DFT results

At the MACE-MPA-0 (machine-learned potential) level, HgS$_{3}$SeZn$_{3}$ (space group P3m1, No. 156) shows an elastic modulus C$_{44}$ of 21.41 GPa, a Poisson's ratio (Hill) of 0.319, a longitudinal wave velocity of the polycrystalline aggregate of 4.193 km s⁻¹, a transverse sound velocity v$_{t}$ of the polycrystalline aggregate of 2.160 km s⁻¹ and a Debye temperature from elastic constants of 254.2 K.
According to MACE-MPA-0 (machine-learned potential), Co$_{2}$PdSi$_{6}$ (space group P$\bar{3}$m1, No. 164) has a Hill-averaged shear modulus G$_{H}$ of 51.35 GPa, a Young's modulus (Voigt–Reuss–Hill average) of 140.3 GPa, an elastic modulus C$_{11}$ of 249.2 GPa, an elastic modulus C$_{12}$ of 133.0 GPa, an elastic modulus C$_{13}$ of 141.2 GPa and an elastic modulus C$_{33}$ of 246.2 GPa.